Simulation summary

## TiMo₃S₈ in P6̄m2, hexagonal
r²SCAN results
density of states within about 0.4 eV of the Fermi energy: 0.134 states/eV per atom